Q: What does r2SCAN meta-GGA give for AlZrGe2N5 [R3m]?
A: The formation enthalpy is -0.79 eV per atom.

Task: estimate the DFT (PBE) result for NbNiAl [Cmcm].
Answer: net magnetic moment μ 0.00 μB per atom

Q: What does r²SCAN+rVV10 give for MnOCl2 [Immm]?
A: The theoretical E_g^dir is 0.39 eV.

Q: What does r²SCAN+rVV10 give for NaCrCl3 [Pnma]?
A: The theoretical band gap is 0.31 eV.

Q: What does r2SCAN meta-GGA give for Fe4BN5 [I-4]?
A: The net magnetic moment μ is 0.00 μB per atom.

Task: estimate the HSE06 hybrid DFT result for NaScTi2O6 [R3].
Answer: theoretical band gap 5.16 eV

Q: What does r2SCAN meta-GGA give for Li2CaC [R-3m]?
A: The mean atomic volume is 13.6 Å³ per atom.

Task: estimate the r²SCAN+rVV10 result for CsTlCl3 [P21/c].
Answer: Tl-s weight at the VB edge 35 %

Task: estimate the r²SCAN+D4 result for NbSeBr [R3m].
Answer: net magnetic moment μ 0.17 μB per atom

Q: What does r2SCAN meta-GGA give for Lu3TlB [Pm-3m]?
A: The crystal density is 10.55 g/cm3, the cohesive energy is 4.60 eV per atom and the D(E_F) is 0.755 per eV per atom.

Q: What does HSEsol give for chalcopyrite AgAlS2?
A: The formation enthalpy is -0.90 eV per atom.

Q: What does r2SCAN meta-GGA give for Mn6BeZnC2 [Fm-3m]?
A: The crystal density is 5.80 g/cm3, the cohesive energy is 4.04 eV per atom and the D(E_F) is 0.369 per eV per atom.